Simulation summary

When La2CuGe2 (C2/m) is calculated with r²SCAN (remark: metallic, and in good metals electrons carry most of the heat), the K/G is 1.60, the longitudinal speed of sound is 4.39 km s⁻¹, the shear wave velocity is 2.56 km s⁻¹, the average acoustic velocity is 2.84 km s⁻¹, the Debye temp. is 293 K and the minimum phonon thermal conductivity is 0.64 W/m·K.